Calculated properties

With r2SCAN meta-GGA, we obtain for the (11-20) inversion domain boundary with the IDB* structure in BN (#186) (with a periodicity of 30 Å) (remark: not checked against measurements) a calculated band gap without the fault of 5.735 eV.
Calculations on the reaction Si-C + NH3 → Si-NH2 + H-C of one molecule with one Si-C bond in CH2-bridged OSG (SiCOH) with CH2 at 25% of the bridging sites (modeled as Si32C16O48H32) (attack on Si bonded to 2 O and 2 C, cleaving one typical 1.85 Å bond to C that carries 2 H and 2 Si, at 110°, 110° and 111° to that bond) with transition-state theory on r2SCAN+rVV10 (remark: not checked against measurements; the glass is a bond-switching model; may be several orders of magnitude too high; no tunnelling or back reaction) yield a log10 of the rate constant in s⁻¹ (once the molecule is beside the bond, 25 °C) of -32.7 and a log10 of the rate per bond in s⁻¹ (in equilibrium with the gas at 1 bar, 25 °C) of -32.7.
With r2SCAN+rVV10, we obtain for a free-standing (010) film of 6 cation layers cut from polar orthorhombic (Pca21) ZrO2 (polar axis c, with 2 NH3 taken up on each face per 27 Å² cell) (remark: not checked against measurements) a surface energy (mean of both faces, relative to the crystal and free NH3 at 0 K) of 0.73 J/m2, an energy relative to the bulk monoclinic (P21/c) phase and free NH3 at 0 K of 238.3 meV per cation, an energy of the crystal that it was cut from relative to the bulk monoclinic (P21/c) phase of 34.8 meV per cation and an energy change from the bare film (per NH3 taken up, negative if favorable) of -1.141 eV.
Calculations on the initial uptake of MoCl5 after the inhibitor acetylacetone (enol) (100 Pa; a layer with a one-molecule gap in each cell wherever it stays) on bare Mo(110) against β-Si3N4(0001) with OH and NH densities of 6.0 and 6.0 nm⁻² (under 10 Pa of precursor) with transition-state theory on rev-vdW-DF2//r2SCAN+rVV10 (no better than guessing on published processes) (remark: this method missed its lab check on sticking probabilities; first steps on ideal surfaces, not a film's selectivity; the limits are for a further step that takes 1 s or no time; the slab has a lower form; this approach missed its lab check on selectivity; uptake on Mo(110) may be too high; uptake on hydroxylated Si3N4 may be too high) yield a lower limit of log10 of the uptake rate on Mo(110) over that on hydroxylated Si3N4 (550 °C) of 2.7 and a upper limit of log10 of the uptake rate on Mo(110) over that on hydroxylated Si3N4 (550 °C) of 5.7.